r2SCAN meta-GGA predicts that tetragonal TlPb2F5 (I4/mcm, tetragonal) has a density of 7.92 g cm⁻³, a decomposition energy (negative if stable) of 89 meV atom⁻¹ and an energy of cohesion of 3.81 eV/atom.
r2SCAN meta-GGA gives tetragonal Pd4Se (P-42_1c, tetragonal) a density of 10.60 g cm⁻³, a decomposition energy (negative if stable) of -8 meV atom⁻¹, an energy of cohesion of 3.96 eV/atom and a total density of states (TDOS) at EF of 0.45 per eV per atom. Measurements on Pd4Se (P-421c) find a density of 10.74 g/cm³ (pycnometry).
r2SCAN meta-GGA gives orthorhombic BPO4 (C222_1, orthorhombic) a density of 2.86 g cm⁻³, a decomposition energy (negative if stable) of 16 meV atom⁻¹ and an energy of cohesion of 5.95 eV/atom. In the lab, BPO4 (I-4) shows a density of 2.81 g/cm³.
r²SCAN+rVV10 predicts that triclinic PtS2Br6 (P-1, triclinic) has a density of 4.81 g cm⁻³, a decomposition energy (negative if stable) of 50 meV atom⁻¹ and an energy of cohesion of 2.51 eV/atom.
DFT (PBE) predicts that ScPtAs (Pnma) (no spin) has a density of 10.05 g cm⁻³, an energy of cohesion of 5.29 eV/atom and a total density of states (TDOS) at EF of 0.05 per eV per atom.
r2SCAN meta-GGA gives rhombohedral LaPd2In (R-3m, rhombohedral) (treated as non-magnetic) a density of 8.67 g cm⁻³, an energy of cohesion of 4.47 eV/atom and a total density of states (TDOS) at EF of 0.52 per eV per atom.
DFT (PBE) predicts that tetragonal UAsTe (P4/nmm, tetragonal) has a density of 9.60 g cm⁻³, a decomposition energy (negative if stable) of 32 meV atom⁻¹, an energy of cohesion of 4.54 eV/atom and a total density of states (TDOS) at EF of 2.07 per eV per atom. As measured, UAsTe (UGeTe type, I4/mmm) has a density of 9.836 g/cm³ (X-ray diffraction).
r2SCAN meta-GGA gives trigonal Mo2ZnN (P-3m1, trigonal) a density of 8.93 g cm⁻³, an energy of cohesion of 4.62 eV/atom and a total density of states (TDOS) at EF of 0.438 per eV per atom.
DFT (PBE) predicts that CoWO2F4 (C2) has a density of 4.65 g cm⁻³, a decomposition energy (negative if stable) of -14 meV atom⁻¹ and an energy of cohesion of 5.23 eV/atom.
r2SCAN meta-GGA gives orthorhombic MnFe2As (Cmcm, orthorhombic) a density of 7.12 g cm⁻³, an energy of cohesion of 4.05 eV/atom and a total density of states (TDOS) at EF of 0.323 per eV per atom.
DFT (PBE) gives C49 TiSi2 a density of 4.01 g cm⁻³, a decomposition energy (negative if stable) of -50 meV atom⁻¹, an energy of cohesion of 5.36 eV/atom and a total density of states (TDOS) at EF of 0.26 per eV per atom. When TiSi2 (Cmcm) is measured, the density is 3.9 g/cm³ (C49).
r²SCAN+U predicts that gillespite II (BaFeSi4O10) has a density of 3.41 g cm⁻³ and a decomposition energy (negative if stable) of -1 meV atom⁻¹. In the lab, BaFeSi4O10 (gillespite, P4/ncc) shows a density of 3.33 g/cm³.
DFT (PBE) gives orthorhombic TaRe2P2 (Pmm2, orthorhombic) a density of 13.55 g cm⁻³, a decomposition energy (negative if stable) of 285 meV atom⁻¹, an energy of cohesion of 6.43 eV/atom and a total density of states (TDOS) at EF of 0.52 per eV per atom.
DFT (PBE) predicts that hexagonal Ba3LaTe5 (P6_3/mcm, hexagonal) has a density of 5.82 g cm⁻³, a decomposition energy (negative if stable) of 87 meV atom⁻¹, an energy of cohesion of 4.03 eV/atom and a total density of states (TDOS) at EF of 0.11 per eV per atom.
r²SCAN+rVV10 predicts that Ba2Sb (I-42d) has a density of 4.67 g cm⁻³, a decomposition energy (negative if stable) of 50 meV atom⁻¹, an energy of cohesion of 3.49 eV/atom and a total density of states (TDOS) at EF of 0.22 per eV per atom. Experiment gives Ba2Sb (La2Sb type, I4/mmm) a density of 5.23 g/cm³ (X-ray diffraction).
DFT (PBE) gives Cs2MnSe2 (Ibam) a density of 4.27 g cm⁻³, a decomposition energy (negative if stable) of -38 meV atom⁻¹ and an energy of cohesion of 3.09 eV/atom.
r2SCAN meta-GGA gives hexagonal Zr5Nb (P-62m, hexagonal) a density of 6.75 g cm⁻³, a decomposition energy (negative if stable) of 106 meV atom⁻¹, an energy of cohesion of 5.71 eV/atom and a total density of states (TDOS) at EF of 1.30 per eV per atom.
r2SCAN meta-GGA gives orthorhombic KCaSb (Pnma, orthorhombic) (treated as non-magnetic) a density of 3.08 g cm⁻³ and an energy of cohesion of 2.82 eV/atom.
r2SCAN meta-GGA gives orthorhombic SrNi3O6 (Cmcm, orthorhombic) a density of 4.91 g cm⁻³, a decomposition energy (negative if stable) of 7 meV atom⁻¹ and an energy of cohesion of 4.79 eV/atom.
DFT (PBE) gives thiospinel CuNi2S4 a density of 4.65 g cm⁻³, a decomposition energy (negative if stable) of -6 meV atom⁻¹, an energy of cohesion of 3.93 eV/atom and a total density of states (TDOS) at EF of 0.64 per eV per atom. When it is measured, the density is 4.76 g/cm³ (fletcherite).
r2SCAN meta-GGA gives monoclinic La7Os4C9 (C2/m, monoclinic) a density of 8.35 g cm⁻³, a decomposition energy (negative if stable) of -52 meV atom⁻¹, an energy of cohesion of 6.83 eV/atom and a total density of states (TDOS) at EF of 0.32 per eV per atom.
r²SCAN+rVV10 predicts that tetragonal SrCu2Sb2 (P4/nmm, tetragonal) has a density of 6.89 g cm⁻³, a decomposition energy (negative if stable) of -10 meV atom⁻¹, an energy of cohesion of 3.67 eV/atom and a total density of states (TDOS) at EF of 0.28 per eV per atom.
r2SCAN meta-GGA predicts that monoclinic TlBa2PaO6 (P2_1/c, monoclinic) has a density of 8.04 g cm⁻³ and an energy of cohesion of 5.83 eV/atom.
r²SCAN+U+rVV10 predicts that RbCaCrF5 (Pmmm) has a density of 2.95 g cm⁻³ and a decomposition energy (negative if stable) of 139 meV atom⁻¹.